We ran r²SCAN on the (110) surface of TaC (tantalum carbide) in F-43m (film thickness 8.5 Å) and found that its DOS within ~0.2 eV of EF is 0.247 states/eV per atom. When WSTe in R3m is calculated with PBE+D3(BJ), the formation energy is -0.47 eV/atom. We ran r2SCAN+SOC on TaMo2 (100) in Fmmm (film thickness 4.8 Å) and found that its electron work function is 3.97 eV. When Mg3ZnSn2Ge2N8 in P1 is calculated with PET-OMat-S (machine-learned potential), the bulk modulus K is 132 GPa. When cubic Laves phase Au2Na is calculated with GGA-PBEsol, the DOS within ~0.4 eV of EF is 0.254 states/eV per atom. When ScGaN2 (11-20) in R-3m (film thickness 4.6 Å) is calculated with DFT-LDA, the surface energy is 2.75 J/m^2. We ran r²SCAN on TaSi3C4 in Cm and found that its unit-cell parameter a is 9.476 Å, its lattice constant b is 2.757 Å and its c is 6.933 Å. We ran HSE03 on the (010) surface of TiSiO4 (titanium orthosilicate) in Cmmm (film thickness 12.6 Å) and found that its valence band maximum below the vacuum level is 8.52 eV. When antimony substituting for silicon (site 4 of 4) in ZrTiSi4 in Amm2 (on 1 of 20 sublattice sites) is calculated with r²SCAN, the substitution energy E_sub is 1.14 eV. In experiments on ZrO2 (monoclinic, P21/c), the mean surface energy is 2.9 J/m² (surface enthalpy, hydrated surface, averaged over facets, calorimetry on nanoparticles). When m-zirconia (010) (film thickness 10.5 Å) is calculated with rigid-ion Morse (force field), the surface energy is 3.88 J/m^2. When the (11-20) surface of Zn3S2Se in R3m (3.9 Å film) is calculated with DFT-LDA, the valence band maximum below the vacuum level is 6.25 eV. Experiment gives bulk GaN (hexagonal, P63mc) a band gap of 3.4 eV. When the (10-10) surface of GaN (gallium nitride) (film thickness 5.5 Å) is calculated with r²SCAN, the calculated minimum vertical band gap is 2.482 eV. We ran DFT-LDA on a neutral oxygen vacancy (site 2 of 3) in SiO2 (silica) in Imma (O-rich environment, 36 atoms per supercell) (remark: doubtful: it includes the strain energy of another functional's geometry) and found that its E_form is 5.87 eV. We ran GGA-PBE on Nb4TiN5 in I4/mmm and found that its DOS within ~0.2 eV of EF is 0.459 states/eV per atom. We ran GGA-PBEsol on a neutral zirconium antisite on the barium site (site 1 of 2) in Ba3ZrSn2O9 in P4/mmm (30-atom supercell, referenced to the pure elements) and found that its E_form is 1.91 eV. When MnP-type chromium phosphide (100) (film thickness 7.9 Å) is calculated with GGA-PBEsol (remark: doubtful), the electron work function is 4.98 eV.